Calculated properties

Within rMS-RPBEl, AgPd2Zn (space group Fm-3m) (initial space group: Fm-3m) is found to have a density of states within about 0.2 eV of the Fermi energy of 0.193 states/eV per atom and a mean carrier speed at the Fermi energy of 9.282 10⁵ m/s. AlCo2 (space group Fd-3m) was studied in TASK, where its density of states within about 0.2 eV of the Fermi energy equals 0.861 states/eV per atom, its spin polarization around the Fermi energy equals -55.60 % and its largest local spin magnetic moment μ_spin equals 1.777 μ_B.